Calculated properties

MoSi2C3 (space group P6_3mc), neutral Cu interstitial, 48-atom cell; v2-sregTM; average DOS within approximately ±0.4 eV of the Fermi level 0.336 states/eV per atom
stannite Cu2HgSiTe4 (space group I-42m), Sb substituting for Cu, 1 in 8; DFT-r2SCAN; length of lattice vector a 6.365 angstrom; lattice constant c 11.59 angstrom; average nearest-neighbor distance at the 4-coordinate dopant site 3.004 angstrom; change in average atomic volume 4.736 %